Within HSE06+D3, SnInAsSe in R3m is found to have a calculated band gap of 0.6 eV.

The (130) facet of Bi$_3$Rh$_2$CoHf$_3$ in Imm2 (non-spin-polarized) was studied in r2SCAN meta-GGA, where its surface energy equals 1.6 J/m².

Within HSE06 with spin-orbit coupling where it matters, averaged at 300 K, over all directions, In4S3 in Pnnm (carriers: holes) is found to have a mean hole mass in HSE06 of 0.38 mₑ.

Mg2NiCuSnSb in R3m was studied in r²SCAN+rVV10, where its net magnetic moment equals 0.0 μB per atom.

AlSr$_2$SiBO$_7$ in P2$_1$ was studied in G0W0 with spin-orbit coupling, where its calculated band gap equals 7.4 eV.

Within r²SCAN, at 300 K with vibrations, NbAlO$_3$ in Pmn2$_1$ is found to have a volume at 300 K with vibrations by r2SCAN of 10.98 Å³ per atom.

ordered Cd$_{0.8}$Zn$_{0.2}$Te in R3m was studied in strained cells' stresses (r²SCAN+rVV10), where its longitudinal modulus, as AMSET was given it equals 63 GPa.

Within r2SCAN meta-GGA, Hf$_7$SiO$_{16}$ in F$\bar{4}$3m (remark: without LO-TO splitting) is found to have a highest zone-center phonon frequency of 801 cm⁻¹.

Within r2SCAN meta-GGA, the (130) surface of β-WB in Cmcm is found to have a work function of 4.8 eV.

Within r2SCAN meta-GGA, Hf$_4$Si$_3$AsTe$_4$ in Pmm2 is found to have a net magnetic moment of 0.0 μB per atom.

Within r2SCAN meta-GGA, ordered Mg$_{0.75}$Zn$_{0.25}$Au in P4/mmm is found to have a root-mean-square Fermi velocity of 12.73 10⁵ m/s, a plasma frequency along a of 8.29 eV, a plasma frequency along b of 8.29 eV and a plasma frequency along c of 7.18 eV.

Within PBEsol with the gap of HSE06, with independent particles, InPt$_2$Hf$_2$Sb in P$\bar{4}$m2 (gap: HSE06, wavelength: 365, period: 100, width: 30, height: 150) is found to have a film's refractive index n at 365 nm of 3.72 and a film's extinction coefficient k at 365 nm of 3.04.

Au$_3$Mn in Pm$\bar{3}$m was studied in r2SCAN meta-GGA, where its bulk modulus equals 137 GPa.

The (100) facet of ScTe (scandium monotelluride) in Fm$\bar{3}$m was studied in r²SCAN+rVV10, where its surface energy equals 0.4 J/m².

TaW2Si6 in I4/mmm was studied in Meep, on r²SCAN, where its wire-grid extinction ratio at 365 nm equals 59.8 dB and its wire-grid transmittance at 365 nm equals 57 %.

Hf$_3$Ca$_2$O$_8$ in C2/m was studied in r²SCAN0, where its electronic permittivity equals 3.29, its lowest optical vibration at Γ equals 93 cm⁻¹ and its highest vibration at Γ, with the longitudinal shift equals 696 cm⁻¹.